ordered Zr$_{0.75}$Ti$_{0.25}$S$_2$ (space group #166), under 2 GPa pressure | rVV10 | lowest zone-centre optic mode frequency (negative when imaginary) 35.15 cm⁻¹
ZnMoNb$_2$ (space group #123) | BLYP | lowest zone-centre optic mode frequency (negative when imaginary) 120.0 cm⁻¹
IrGe (space group P213) | HSE06 | lowest zone-centre optic mode frequency (negative when imaginary) 98.08 cm⁻¹
InGaCaS$_4$ (space group #125) | SevenNet-0 (machine-learned potential) | lowest zone-centre optic mode frequency (negative when imaginary) -30.05 cm⁻¹
AlIn$_2$Sc (space group #123), with the lattice vectors of YIn$_2$Al | HSE12s | lowest zone-centre optic mode frequency (negative when imaginary) 73.87 cm⁻¹
VTa$_5$ (space group #65), +0.75% (010) biaxial strain | PBEsol | lowest zone-centre optic mode frequency (negative when imaginary) 80.54 cm⁻¹
HgCl$_2$ (space group #156) | r2SCAN+rVV10 | lowest zone-centre optic mode frequency (negative when imaginary) 16.07 cm⁻¹
skippenite (Bi$_2$Se$_2$Te), (0001) in-plane biaxial strain of +1.5%, no out-of-plane cell relaxation | GFN1-xTB (tight binding) | lowest zone-centre optic mode frequency (negative when imaginary) 50.85 cm⁻¹
Ca4AsTe2Cl (space group I4/mmm) | PBEsol | lowest zone-centre optic mode frequency (negative when imaginary) 42.82 cm⁻¹ | direction-averaged optical dielectric constant 6.538 | orientationally averaged refractive index in the long-wavelength limit 2.557
Ge3N2O3 (space group Cmcm) | r2SCAN | lowest zone-centre optic mode frequency (negative when imaginary) 13.69 cm⁻¹ | direction-averaged optical dielectric constant 4.766 | orientationally averaged refractive index in the long-wavelength limit 2.183
ZnPtBa (space group #194), +2% axial strain in the [11$\bar{2}$0] direction | HSE06 | lowest zone-centre optic mode frequency (negative when imaginary) 46.75 cm⁻¹
AlNi$_4$Y (space group #65) | PBEsol | lowest zone-centre optic mode frequency (negative when imaginary) 116.7 cm⁻¹ | electron-phonon interaction constant lambda 0.171 | electronic mean free path at room temperature 11.60 nm